Calculated properties

Formula, Symmetry, System, Functional, Remark, Result, experiment
CoAuInSb, P-1, -, PET-OMat-S (machine-learned potential), -, Hill shear modulus 27.74 GPa; polycrystalline Young's modulus (Hill) 75.51 GPa; maximum phonon frequency at Γ (simulation cell) 225.2 cm-1; energy relative to the ordered Pmn21 structure 2.267 meV/atom; polycrystalline Poisson's ratio ν (Hill average) 0.361; polycrystalline longitudinal sound velocity 3.554 km s⁻¹, -
Hf3Pt2NiAl3, P-62m, +0.8% [0001] uniaxial strain, r²SCAN, -, a-axis length 7.027 Å; unit-cell parameter c 3.532 Å; mass per unit volume 11.71 g/cm^3; mean nearest-neighbour (NN) spacing 2.624 Å; minimum first-shell coordination distance d_min of Hf 2.784 Å; longest Hf–X distance (X = first-shell neighbor) 3.080 Å, -
Sb2Te3, P21/m, -, r2SCAN+D4, -, formation energy per atom -0.06 eV/atom, "Sb2Te3 (trigonal, R-3m): formation enthalpy -57 kJ/mol"
ordered Ga0.6Al0.4As, I-4m2, -, GGA-PBEsol, -, directionally averaged hole effective mass (harmonic mean) 0.139 mₑ, -
In2GaSb3, C2/m, Immm ordering, r²SCAN, "doubtful: the k-mesh, or the interpolation on it, may be too coarse", a-axis length 7.234 Å; b 12.69 Å; unit-cell parameter c 4.219 Å, -
alpha-AgGaO2, R-3m, -0.8% uniaxial strain along [0001], HSE, -, electron band mass 0.36 mₑ, -
NaBaCdBi, F-43m, -, LAK, doubtful, electron band mass 0.84 mₑ, -
C14H14N4O4, P-1, under 2 GPa pressure, r2SCAN+D3(BJ), doubtful, directionally averaged hole effective mass (harmonic mean) 8.686 mₑ, -
scandium disilicide (ScSi2), Cmcm, -, r²SCAN, -, a-axis length 3.741 Å; b 14.76 Å; unit-cell parameter c 3.670 Å; mass per unit volume 3.314 g/cm^3; mean nearest-neighbour (NN) spacing 2.571 Å; closest interatomic contact involving scandium 2.734 Å, -
Hf3Sc2In3, Immm, -, r²SCAN, -, compression modulus 94 GPa, -
orthorhombic chromium monoboride, -, -, r²SCAN, -, longest B–X distance (X = first-shell neighbor) 1.770 Å, -
copper germanium telluride (Cu2GeTe3), Cm, -, GGA-PBEsol, -, average volume per atom 26.4 Å^3/atom, -
ordered ZnSe0.2Te0.8, Cm, "ε = +3% along [001], all other strain components zero", mBJ, -, electron band mass 0.17 mₑ, -
PdAg2CuIn2, P3m1, -, SOGGA, -, formation energy per atom -0.15 eV/atom, -
Mg2HfGeO6, R3, +1.2% [0001] uniaxial strain, r²SCAN, -, directionally averaged hole effective mass (harmonic mean) 1.615 mₑ; total energy per atom referenced to zero strain 0.939 meV/atom; applied uniaxial stress (σ > 0 for tension) 2.718 GPa, -
SiC2N4, Pn-3m, "+3.6% biaxial strain in (111), no Poisson relaxation", r2SCAN+rVV10, -, onset energy of strong light absorption (abs. coeff. 10/μm) 4.763 eV; reflectance (589 nm) 6.639 %; real refractive index (589 nm) 1.694; Im(ñ) at 589 nm 0.000; real refractive index (193 nm) 1.217; Im(ñ) at 193 nm 1.252, -
vacancy-ordered double perovskite Rb2SeBr6, -, +2.4% [111] uniaxial strain, GGA-PBEsol, doubtful, directionally averaged hole effective mass (harmonic mean) 1.013 mₑ, -
Zr3Pt2NiGe3, P3m1, -, PET-OMat-S+D3(BJ) (machine-learned potential), -, lowest optical phonon frequency at Γ (imaginary shown as negative) 67.22 cm-1, -
Na6CrFeSi2C2O14, Pm, strained +1.5% in shear between [010] and [100], r²SCAN, not the ground state, max. atomic spin moment ms 4.011 μB; total energy per atom referenced to zero strain 0.279 meV/atom; shearing stress (τ) 0.520 GPa, -
DyCu2Ga2, I4/mmm, -, PET-OMat-S (machine-learned potential), -, lowest optical phonon frequency at Γ (imaginary shown as negative) 51.20 cm-1, -
BaAl2TiO6, R-3, -, HSE, -, calculated direct band gap 5.140 eV, -
BeHg3Se2Te2, Cmm2, -, BEEF-vdW, -, formation energy per atom -0.14 eV/atom, -
Gd3InO, Pm-3m, -, PBEsol+SOC, -, net magnetization 4.23 Bohr magnetons per atom, -
C4H20Cl6Ir2O6, P-1, -, rVV10, -, average volume per atom 11.1 Å^3/atom, -
Ti4GaSn, P-6m2, +0.5% (0001) biaxial strain, GGA-PBEsol, -, average volume per atom 16.8 Å^3/atom, -
Cs2CuF4, I4/mmm, -, r²SCAN, -, formation energy per atom -2.53 eV/atom, -
Na3TeF, Pm-3m, +1% biaxial strain in the (001) plane, r²SCAN, -, directionally averaged hole effective mass (harmonic mean) 0.819 mₑ; total energy per atom referenced to zero strain 1.423 meV/atom; mean biaxial stress (tension positive) 0.771 GPa, -
Ni7LiCu4, Pmm2, -, TM, -, net magnetization 0.24 Bohr magnetons per atom, -
Au6In5Bi, R32, +4.5% [1-100] uniaxial strain, HSE, -, calculated E_gap 0.00 eV, -
Pd4AuAgSn4, Pm, -, GGA-PBEsol, -, formation energy per atom -0.41 eV/atom, -
Au3InSn2, P4mm, at the lattice parameters of Co3InSn2, r2SCAN+rVV10, -, D(E) averaged from about 0.2 eV below to about 0.2 eV above EF 0.280 states/eV per atom, -
VPt2Se6, P-3m1, -, rev-vdW-DF2, -, D(E) averaged from about 0.2 eV below to about 0.2 eV above EF 0.405 states/eV per atom; degree of spin polarisation around EF 67.81 %; max. atomic spin moment ms 1.461 μB, -